Calculated properties

zinc-blende-type AlN alloyed with Sb at a cation fraction of 4.17% (stress-free, one quasi-random Al46Sb2N48 cell) was studied in DFT (LDA) (remark: not checked against measurements), where its a lattice parameter equals 4.372 Å.

Within CCSD(T) with measured sublimation enthalpies, the reaction of Ti(C₆H₆)₂ vapor with 18 equiv of H₂ gas yielding solid titanium and 12 equiv of CH₄ gas is found to have an enthalpy change of the reaction at 298 K of -11.01 eV.

Within DFT-HSE06, a defect pair of a H interstitial defect and Si substituting for Al in sapphire (aluminum(III) oxide) (net spin 0 μB at charge 0 and 1 μB at charge -1) (remark: such values missed their lab check) is found to have a spectral width of the emission at T = 0 K (h⁺ capture, initial q = -1) of 0.83 eV.

Within HSE06 on r²SCAN geometries, an In atom (bonded to 5 O and 1 H; to 6 O without the defect; 1.96 Å from the defect) at an O vacancy holding two H (charge 0; as two H on metals; the missing O was bonded to 3 In and 1 Zn; nearest metals In at 2.0 Å, Zn at 2.1 Å, In at 2.2 Å, In at 2.3 Å and Zn at 3.6 Å) in amorphous In-Ga-Zn oxide (In:Ga:Zn = 2:1:2) (remark: such values missed their lab check, which had only other elements; a learned potential made the glass) is found to have a C_Q(¹¹⁵In) of 214 MHz.

Within ωB97M-V//r²SCAN+rVV10, the ligand transfer F* + AlCl2(CH3) → Cl* + AlFCl(CH3), which hands Cl to a top Sn atom (originally bonded to 6 F) on (001) surface of SnF₄ (1.65 nm² cell) (remark: r2SCAN+rVV10 missed its lab check on barriers; a higher saddle may lie on the way) is found to have an activation energy from the adsorbed state of 0.27 eV, an ETS − E_separated reactants of -0.98 eV, a reverse activation energy from the adsorbed products of 0.71 eV and an overall barrier including desorption (largest rise from any state to a later one) of 1.09 eV.

A surface Ti atom (bonded to 6 O; 1.5 Å below the adsorbate-free surface's top heavy atom) beside intact adsorbed EtCOOH on hydroxylated anatase TiO₂(001) surface (4.7 terminal OH/nm²) (coverage 0.78 per nm²) was studied in PBEsol ΔSCF on r²SCAN+rVV10 geometries (remark: the real surface's full reconstruction is left out; less sure for a transition metal in a compound), where its Ti 2p3/2 BE shift from the substrate signal equals -0.39 eV.

Within ωB97M-V/SMD//B3LYP-D4, the first transition state in the aqueous cleavage of the Al-As bond of AlCl2(H2O)-AsH2 (a cluster model of AlAs) by HCl (3 further explicit waters, etchant at 1 mol/L, its parts already together, a path on which the metal first binds the new group; at this point: H transfer) is found to have a Wiberg bond index (WBI) for the Al-As bond to the departing group of 0.75, a q_IAO(central Al) of 1.05 e and a charge of the departing As atom in the intrinsic atomic orbital basis of 0.00 e.

B substituting for Zn in IGZO (R3m, rhombohedral) (ordered model, charge +1, no free-carrier scattering, 1e20 defects/cm³, 300 K, relaxation-time approximation) was studied in PBEsol (partly with r²SCAN force constants) + T-matrix and Boltzmann transport (remark: the same calculation in r2SCAN missed its lab check on dopants that give free carriers; the defect's scattering is probably a little low; the real, disordered material conducts heat much less well), where its phonon MFP Λ at κ_cum/κL = 50% equals 240 nm.

V_O in β-gallium sesquioxide (C2/m, monoclinic) (fourfold O site, neutral) was studied in r²SCAN + T-matrix (remark: not checked against measurements; a lower structure may have been missed; this charge state may not be the stable one), where its lowest resonant phonon-scattering frequency, sharp or broad, from the scattering phase shifts equals 2.3 THz.

Ti on Si's site next to interstitial H in beta-Si3N4 (P63/m) (net spin 1 μB at charge -2 and 0 μB at charge -3, in a metastable form at charge -2) was studied in HISS + one-dimensional multiphonon theory with HSE06 coupling (remark: a lower electronic state was found; the pair isn't bound at some charges; the repulsion is overstated; such values missed their lab check badly, and real capture can be far faster), where its electron-capture cross section of the -2 charge state at 300 K, direct multiphonon process equals 4.2e-22 cm².

Within r²SCAN+rVV10//rev-vdW-DF2, H₂* + F* → HF* + H* on Al/Rh-terminated RhAl(110) with a F precoverage of 9.9 per nm² (1.01 nm² cell) (remark: the same calculation in rev-vdW-DF2 missed its lab check on clean surfaces' barriers; the surface itself rearranges; the layer rearranges into a lower form than its reference; the layer has a lower arrangement that the search missed; the barrier may be too high, as the path starts above the reactants' lowest state; the search may have missed a lower arrangement of the layer; may include a further rebuilding of the surface; only an estimate, as no saddle converged) is found to have a reverse reaction barrier with respect to separately adsorbed products of 0.99 eV.

an isolated Cr adatom at the B-type step (triangular microfacet) on Pd(111) was studied in transition-state theory on r²SCAN+rVV10 with PBEsol's prefactor (remark: this method missed its lab check on barriers; the adatom is metastable, as it's lower once it enters or rearranges the surface; the slab's magnetism may be an artefact), where its downhill hop rate across the step edge, per path, 25 °C equals 30 s⁻¹, its downhill hop rate across the step edge, per path, 100 °C equals 4700 s⁻¹, its downhill hop rate across the step edge, per path, 250 °C equals 1.5e+06 s⁻¹ and its downhill hop rate across the step edge, per path, 400 °C equals 3.7e+07 s⁻¹.

CH3F adsorbed on Al-terminated D023-ZrAl3(110) was studied in detailed balance with unit sticking on r²SCAN+rVV10//rev-vdW-DF2 (remark: the same calculation in rev-vdW-DF2 missed its lab check on binding energies), where its log10 of the rate constant for desorption in s⁻¹ at 200 °C equals 11.5, its log10 of the rate constant for desorption in s⁻¹ at 300 °C equals 11.9 and its log10 of the rate constant for desorption in s⁻¹ at 400 °C equals 12.2.

CO* → C* + O* on Si/Ti-terminated Ti₅Si₃(0001) was studied in RPBE//rev-vdW-DF2 (remark: the program warned about an electronic state), where its intrinsic activation energy of the surface step, from the adsorbed reactant equals 1.06 eV and its apparent activation barrier, referenced to the gas-phase reactant equals -0.74 eV.

Within r²SCAN+rVV10, an O atom (in Cl3MoO; bonded to Mo, and to Ir of the surface) of reacted MoOCl4 (split into Cl3MoO (on Ir and O) and Cl (on Ir)) on Ir(111), with a quarter layer of O in fcc hollows (2×2) (coverage 0.98 per nm²) (remark: other products may be lower) is found to have an oxygen–molybdenum bond length of 1.76 Å, a distance from adsorbate O to the bonded surface Ir atom of 2.06 Å and a height relative to the topmost heavy atom of the surface before adsorption of 0.8 Å.

An O atom (bonded to 1 In and 2 Ga; 2.65 Å from the defect) at an O vacancy holding two H (charge 0; as two H on metals; the missing O was bonded to 3 Ga; nearest metals Ga at 1.9 Å, Ga at 2.3 Å, Ga at 2.7 Å, Ga at 3.0 Å and Ga at 3.3 Å) in amorphous InGaO_x (In/Ga = 1/2) was studied in HSE06 on r²SCAN geometries (remark: such values missed their lab check; a learned potential made the glass; includes a lasting rearrangement of the glass), where its ¹⁷O quadrupolar coupling constant C_Q equals 5.92 MHz.

Within HSE06 on r²SCAN geometries, an O atom (neighbours Ga at 1.96 Å (which has 5 O), Zn at 1.98 Å (4 O), Zn at 2.13 Å (5 O), In at 2.14 Å (6 O); 2.62 Å from the defect) at interstitial H (charge -1; as H on metal; nearest metals Ga at 1.6 Å, In at 2.6 Å, Ga at 2.7 Å, Zn at 2.7 Å and Ga at 2.8 Å) in non-crystalline In–Ga–Zn oxide with [In]:[Ga]:[Zn] = 2:1:1 (remark: such values missed their lab check; a learned potential made the glass; usually not the lowest form at this charge) is found to have a ¹⁷O quadrupolar coupling constant C_Q of 2.71 MHz and a quadrupolar asymmetry parameter ηQ of 0.60.

The etch step (*Ge)SiBr3 + HCl(g) → *GeH + SiBr3Cl(g) (HCl breaking the last Si-Ge back bond) on Ge(111) with a single hydrogen atom chemisorbed on each first-layer germanium atom (1.25 nm² cell) was studied in rev-vdW-DF2//r²SCAN+rVV10 (remark: not checked against measurements), where its E_ads of the reactant (negative if bound) equals -0.20 eV, its E(separated products) − E(separated reactants) equals -0.08 eV, its reaction energy from separated reactants to adsorbed products equals -0.43 eV and its E_des of the gaseous product equals 0.34 eV.

Within DFT-r2SCAN, a defect pair of La substituting for Zr and C substituting for O in baddeleyite (zirconium(IV) oxide) (in its lowest form at each charge) (remark: the supercell may bias an open shell's anisotropy; not checked against measurements) is found to have a slope of the defect formation energy versus biaxial strain in the (001) plane (tensile positive) for charge state 0 of -227 meV/% and a strain derivative of the defect formation energy under uniaxial tension along [100], charge state 0 of -64 meV/%.

Within r²SCAN+rVV10, polar orthorhombic (Pca21) ZrO2 with La on 12.5% of the cation sites and Mo on 6.25% of the cation sites (stress-free, one quasi-random Zr26La4Mo2O64 cell, single domain, axis 1 the long one and 3 along the polarization as counted from fluorite) is found to have a frozen-ion piezoelectric stress coefficient e33 of 0.59 C/m2, an e33, ionic part of -2.74 C/m2 and an elastic constant C33 without internal-strain relaxation of 403 GPa.

the perovskite polymorph of SrSnO₃ ((110) film at 0% biaxial strain, space group P-1, pseudocubic axes a ≤ b) was studied in DFT (LDA) (remark: the same calculation in r2SCAN+rVV10 missed its lab check; functionals give different space groups; r2SCAN+rVV10 missed a lab check of how strain shifts anatase's soft mode), where its fractional soft-mode contribution to ε_ion along b equals 0.19 and its c-axis soft-mode contribution normalized to the c-axis ionic dielectric constant equals 0.20.

Within r²SCAN on r²SCAN+rVV10 geometries, a surface Hf atom (bonded to 6 O, and to N of the adsorbate; 2.0 Å below the adsorbate-free surface's top heavy atom) beside intact adsorbed aniline on hydroxylated (-111) facet of m-HfO₂ bearing 2.3 terminal and 2.3 bridging OH groups plus 2.3 adsorbed H₂O per nm² (coverage 0.76 per nm²) is found to have a ground-state Bader charge of Hf of 2.65 e and a Bader charge of Hf with the core hole (hole charge included) of 2.78 e.

Li on V's site in V2N (P-31m) (rich limits set by the pure elements or spontaneous vacancies, ignoring other compounds) was studied in optB86b-vdW on r²SCAN geometries (remark: not checked against measurements), where its dissolution energy of Li from bulk Li (V-rich) equals 1.26 eV and its dissolution energy of Li from bulk Li (N-rich) equals -0.38 eV.

CH₂NCCH adsorbed on Al/Cu-terminated η2-CuAl(001) (axes b < c < a) was studied in detailed balance with unit sticking on RPBE//rev-vdW-DF2 (remark: the same calculation in rev-vdW-DF2 missed its lab check on binding energies), where its log10 of the rate constant for desorption in s⁻¹ at 200 °C equals -8.0, its log10 of the rate constant for desorption in s⁻¹ at 300 °C equals -3.3 and its log10 of the rate constant for desorption in s⁻¹ at 400 °C equals -0.1.

The P knock-on in gallium monophosphide (F-43m, cubic) (bonded to 4 Ga, 144-atom cell at 0 K, kicked about 3° off [-1-1-1], 3° from pointing at a bonded neighbour, on a line that passes 0.1 Å from the Ga atom 2.4 Å ahead, one trajectory after a recoil of 14.3 eV) was studied in DFT-r2SCAN (remark: not checked against measurements), where its stored defect energy after relaxation equals 6.43 eV.

Ir interstitial in a-Sc₂O₃ (charge 0, mean over cells' lowest sites) was studied in DFT-r2SCAN (remark: a learned potential made the glass), where its Bader charge on the Ir atom equals -0.06 e and its total magnetic moment equals 1 μB.

Within ωB97M-V/SMD//B3LYP-D4, the aqueous cleavage of the Ge-Si bond of Ge(SiH3)(OH)2-SiH3 (a cluster model of SiGe) by OH⁻ (1 further explicit water, etchant at 1 mol/L, associative path) (remark: this method missed its lab check; with so few waters the barrier may be far off; ωB97M-V's barriers for Ge and SiGe are far above those from measured etch rates) is found to have a gas-phase electronic energy component of the Gibbs free energy of activation at 25 °C of 43.4 kJ mol⁻¹, a continuum solvation component of the Gibbs free energy barrier at 25 °C of 29.0 kJ mol⁻¹, a ZPE correction to the activation free energy at 25 °C of -14.6 kJ mol⁻¹, a finite-temperature enthalpy correction to the Gibbs free energy barrier (without ZPVE) at 25 °C of -2.0 kJ mol⁻¹ and an entropic barrier −TΔS‡ at 25 °C of 3.4 kJ mol⁻¹.

Tl substituting for Au at the Σ9 (221)[1-10] symmetric tilt grain boundary in fcc Au (one Tl atom per 0.51 nm² of boundary, pulled along its normal at 0 K with the lateral lattice held, 76-site bicrystal 5.8 Å across at its narrowest with boundaries 13 Å apart) was studied in RPBE (remark: not checked against measurements; the boundary with Tl rearranged before its highest stress), where its gain in theoretical tensile strength over the clean boundary (negative if weakened) equals -20.2 %.

(La, Ta)-codoped t-HfO₂ (P42/nmc) with dopants on 6.25% and 6.25% of cation sites, respectively (clamped to the polar phase's (001) plane at -2% biaxial strain, in its own lowest orientation, one quasi-random Hf28La2Ta2O64 cell) was studied in DFT-r2SCAN (remark: the same calculation in r2SCAN+rVV10 missed its lab check; the tetragonal cell is distorted, and is tetragonal only on average), where its ΔE relative to the polar Pca2_1 film equals 15.8 meV per formula unit.

Within DFT-HSE06, Ag on Zn's site next to Li on Zn's site in wurtzite ZnO (P63mc) (charge 0, spin 1, about Cs symmetry, nucleus: O with 2 Zn at 1.98 Å, 1 Li at 2.05 Å and 1 Ag at 2.10 Å, 2.1 Å from the atom with the most spin) is found to have a p-projected spin magnetization within the atom's PAW sphere of 0.427 electrons.

Dissolved Rh in OsAl (Pm-3m) (rich limits set by the pure elements or spontaneous vacancies, ignoring other compounds) was studied in optB86b-vdW on r²SCAN geometries (remark: the same calculation in r2SCAN missed its lab check), where its equilibrium Ea for Os-vacancy-assisted diffusion from the ground-state site, Os-rich equals 4.15 eV and its equilibrium activation energy Q for diffusion via Os vacancies in the Al-rich limit, measured from its lowest-energy site equals 3.41 eV.

Within r²SCAN on r²SCAN+rVV10 geometries, the reaction Sn-O + H2 → Sn-H + H-O of one molecule with one Sn-O bond in a-SnO₂ (at one 2.05 Å bond picked for a low transition state, with the attacked Sn bonded to 5 O, and the leaving O to 3 Sn at angles of 102° and 131° to the bond) (remark: barely checked against measurements; a learned potential made the glass; other bonds change too; probably about 0.2 eV too low, to judge by coupled cluster on molecules; the search is unsure in glasses with a metal; reducing the cations instead may be far more favourable; the H passes by way of another atom; the attacked bond doesn't fully break) is found to have an energy of the activated complex relative to the free gas and the bare glass of 0.60 eV and an activation energy relative to the molecule's lowest-energy state next to the bond of 0.14 eV.